Calculated properties

According to DFT-PBE, GaAlN2 [Pmn21] (+2.4% uniaxial strain along [100]) has a lattice parameter a of 3.248 angstrom, a lattice constant b of 5.454 angstrom, a unit-cell parameter c of 5.115 angstrom, a density of 4.571 g/cm3, a mean nearest-neighbour distance of 1.922 angstrom and a minimum first-shell coordination distance d$_{min}$ of Al of 1.898 angstrom.

At the DFT-r2SCAN level, monoclinic NbMoPt$_2$ [#6] ((001) in-plane biaxial strain of -2%) shows a lattice parameter a of 5.531 angstrom, a lattice constant b of 4.464 angstrom, a unit-cell parameter c of 5.940 angstrom, a density of 15.31 g/cm3, a mean nearest-neighbour distance of 2.711 angstrom and a minimum first-shell coordination distance d$_{min}$ of Nb of 2.662 angstrom.

At the rev-vdW-DF2 level, Ge4SSe3 [Pm] shows a lattice parameter a of 4.371 angstrom, a lattice constant b of 3.840 angstrom, a unit-cell parameter c of 10.88 angstrom, a density of 5.087 g/cm3, a mean nearest-neighbour distance of 2.543 angstrom and a lattice angle β of the conventional cell of 90.35 degrees.

According to DFT-PBE, BaSr2Ti2SnO9 [P3m1] (+2% biaxial strain in the (11-20) plane) has a lattice parameter a of 5.756 angstrom, a unit-cell parameter c of 7.121 angstrom, a density of 5.540 g/cm3, a mean nearest-neighbour distance of 2.116 angstrom, a minimum first-shell coordination distance d$_{min}$ of Ba of 2.813 angstrom and a maximum first-shell bond length around barium of 3.030 angstrom.

At the DFT-PBEsol level, monoclinic V$_2$W$_3$ [#12] (+1.2% [001] uniaxial strain) shows a lattice parameter a of 12.54 angstrom, a lattice constant b of 4.326 angstrom, a unit-cell parameter c of 2.733 angstrom, a density of 14.80 g/cm3, a mean nearest-neighbour distance of 2.599 angstrom and a minimum first-shell coordination distance d$_{min}$ of V of 2.585 angstrom.

At the DFT-PBE level, tetragonal MnNi$_3$ [#123] shows a lattice parameter a of 2.513 angstrom, a unit-cell parameter c of 7.085 angstrom, a density of 8.575 g/cm3 and a mean nearest-neighbour distance of 2.503 angstrom.

According to DFT-r2SCAN, B2NAs [P-4m2] (+1% biaxial strain in the (110) plane) has a lattice parameter a of 2.999 angstrom, a unit-cell parameter c of 4.322 angstrom, a density of 4.723 g/cm3, a mean nearest-neighbour distance of 1.793 angstrom, a minimum first-shell coordination distance d$_{min}$ of As of 1.986 angstrom and a maximum first-shell bond length around arsenic of 1.986 angstrom.

At the PBE+U level, FeVOF5 [P31] shows a lattice parameter a of 5.315 angstrom and a unit-cell parameter c of 13.42 angstrom.